Task: estimate the LAK on r2SCAN geometries result for a Ga atom (neighbours O at 1.83, 1.85, 1.85 and 1.94 Å; nearest metal Zn at 2.86 Å; 4.21 Å from the defect) at an O vacancy holding two H (charge +1; as H2; the missing O was bonded to 2 In and 1 Ga; nearest metals In at 2.1 Å, Ga at 2.3 Å, In at 3.0 Å, Ga at 3.7 Å and Ga at 3.8 Å) in InGaZnO₄ (amorphous) (remark: not checked against measurements; a learned potential made the glass; it may ionize in a larger cell; the isotropic part lacks core polarization; this form is never the stable one in HSE06).
Answer: isotropic hyperfine parameter for ⁶⁹Ga 119 MHz, ⁶⁹Ga hyperfine tensor eigenvalue closest to zero 116 MHz, ⁶⁹Ga HFC tensor principal value of intermediate magnitude 116 MHz and largest-magnitude principal component of the gallium-69 hyperfine interaction 123 MHz